Calculated properties

- gas-phase dissociative electron attachment e⁻ + IrMeF3 → IrMeF2 + F⁻: CCSD(T)//ωB97X-D3(BJ) (remark: not checked against measurements; a ground state's spin is unsure) thermochemical threshold energy at 0 K -0.70 eV
- vacant N site near the interface of Si₃N₄ on both polar faces of Al₀.₂₅Ga₀.₇₅N, 3.3 Å into the Al0.25Ga0.75N from interface 2, the N face, (000-1), of Al0.25Ga0.75N against Si3N4, at a site bonded to 1 Al + 3 Ga: HSE06 (remark: one site in one model; a metastable level; not converged with the cell's size; this method missed its lab check) transition level above valence band of Al0.25Ga0.75N (+3/+2) 1.08 eV, transition level below conduction band of Al0.25Ga0.75N (+3/+2) 2.64 eV, transition level above valence band of amorphous Si3N4 (+3/+2) 0.64 eV, transition level below conduction band of amorphous Si3N4 (+3/+2) 3.80 eV
- overlayer of CO on Si-terminated TaSi₂(101̄2), 1.53 nm² cell: RPBE//rev-vdW-DF2 (remark: not checked against measurements) mean adsorption energy per adsorbate (negative if bound) (0.7 per nm²) -1.03 eV, mean adsorption energy per adsorbate (negative if bound) (2.0 per nm²) -0.97 eV, mean adsorption energy per adsorbate (negative if bound) (3.9 per nm²) -0.93 eV, mean adsorption energy per adsorbate (negative if bound) (5.9 per nm²) -0.70 eV, mean adsorption energy per adsorbate (negative if bound) (9.8 per nm²) -0.40 eV, mean adsorption energy per adsorbate (negative if bound) (13.1 per nm²) -0.16 eV
- solid LaF₃ [P-3c1], etch reaction LaF3(s) + DME(g) → LaF3(DME)(g) (DME = 1,2-dimethoxyethane): ωB97M-V//r2SCAN+rVV10 (remark: only r2SCAN+rVV10 has a lab check's verdict) overall reaction energy per atom removed 3.16 eV
- the gas-phase reaction Nb(N(CH3)2)5 → Nb(CH3NCH2)(N(CH3)2)3 + HN(CH3)2: transition-state theory on CCSD(T)//PBE0-D3(BJ) with Lindemann falloff (remark: the same calculation in ωB97M-V missed its lab check on main-group rates) log10 of the rate constant in s⁻¹ (300 °C, in 100 Pa of N2) 1.4
- EtOH adsorbed on bare AlN(10-10), coverage 1.08 per nm², intact: ωB97M-V//r2SCAN+rVV10 (remark: not checked against measurements; at best metastable, as a reacted form is lower in r2SCAN+rVV10) adsorption energy (negative if bound) -1.77 eV
- isolated neutral S–I diatomic system, lowest electronic state found: scalar-relativistic r2SCAN energy of the next electron configuration found above the lowest (0.25 Å apart) 0.86 eV, energy of the next electron configuration found above the lowest (0.35 Å apart) 0.35 eV, energy of the next electron configuration found above the lowest (0.4 Å apart) 0.40 eV, energy of the next electron configuration found above the lowest (0.45 Å apart) 0.75 eV, energy of the next electron configuration found above the lowest (0.5 Å apart) 0.37 eV, energy of the next electron configuration found above the lowest (0.7 Å apart) 0.30 eV
- pre-reaction complex of the gas-phase insertion MoCl₄ + SiF₂ → Mo(SiClF₂)Cl₃, triplet: PBE0-D3(BJ)//ωB97X-D3(BJ) (remark: not checked against measurements) enthalpy at 298 K relative to the separated reactants -26.2 kJ/mol
- the gas-phase oxidative addition Mo(CH2CHCH2)Cp(CO) + H2O → MoH(CH2CHCH2)Cp(OH)(CO): transition-state theory with Eckart tunneling on r2SCAN-D4//ωB97X-D3(BJ) (remark: the same calculation in ωB97M-V missed its lab check on rates; part of the path wasn't followed, so the barrier may be higher; may be far slower at low pressure) log10 of the rate constant in cm³ molecule⁻¹ s⁻¹ (100 °C, high-pressure limit) -14.6, log10 of the rate constant in cm³ molecule⁻¹ s⁻¹ (200 °C, high-pressure limit) -14.5, log10 of the rate constant in cm³ molecule⁻¹ s⁻¹ (300 °C, high-pressure limit) -14.3, log10 of the rate constant in cm³ molecule⁻¹ s⁻¹ (400 °C, high-pressure limit) -14.2
- reaction WF₃(NH₂)(g) + e⁻ → WF₃⁻(g) + NH₂(g): r2SCAN-D4//ωB97X-D3(BJ) (remark: not checked against measurements) thermochemical threshold energy at 0 K 2.59 eV
- gas-phase ion-pair formation e⁻ + BCl(NMe3) → BCl⁻ + NMe3⁺ + e⁻: CCSD(T)//ωB97X-D3(BJ) (remark: not checked against measurements) thermochemical threshold energy at 0 K 8.49 eV
- ruthenium [P6₃/mmc, no. 194], Ru-site V at an ⟨a⟩ edge dislocation of the prismatic slip system, Burgers vector 1/3⟨11-20⟩, line along [0001], glide plane (1-100), one defect per 8.5 Å of line: PBEsol (remark: the same calculation in r2SCAN missed its lab check in other metals) binding energy to the dislocation (positive if they attract) 0.54 eV
- Ti substituting for Al at the Σ5 (210)[001] symmetric tilt grain boundary in L12 Al3Sc, 0.89 solute atoms per nm²: r2SCAN shortest Ti-Al distance 2.74 Å, shortest Ti-Sc distance 2.94 Å, expansion normal to the boundary, relative to the clean one 0.00 Å
- the gas-phase ligand exchange CrO2Cl2 + Al(CH3)3 → CrO2(CH3)Cl + Al(CH3)2Cl: transition-state theory with Eckart tunneling on r2SCAN-D4//ωB97X-D3(BJ) (remark: not checked against measurements) log10 of the rate constant in cm³ molecule⁻¹ s⁻¹ (100 °C, high-pressure limit) -14.8, log10 of the rate constant in cm³ molecule⁻¹ s⁻¹ (200 °C, high-pressure limit) -15.0, log10 of the rate constant in cm³ molecule⁻¹ s⁻¹ (300 °C, high-pressure limit) -15.0, log10 of the rate constant in cm³ molecule⁻¹ s⁻¹ (400 °C, high-pressure limit) -15.0
- zincblende silicon carbide, H(C) defect, neutral, 1 unpaired electron, H relaxed off the site: r2SCAN + T-matrix (remark: not checked against measurements; leaves out scattering by the defect's spin or reorientation) resonant phonon-scattering frequency 4.8 THz
- gaseous ReH2, name: rhenium dihydride: r2SCAN-D4//ωB97X-D3(BJ) (remark: not checked against measurements) anion vertical detachment energy 1.27 eV